Simulation summary

crystal & space group & method & result \\
\hline
ZnCo(TeO$_3$)Br$_2$ & Pccn, no. 56 & r2SCAN+U+rVV10 & Co spin moment magnitude (with SOC) 2.55 Bohr magnetons \\
ZrOsAs & P-62m, no. 189 & r2SCAN & volume per atom 16.5 A^3/atom \\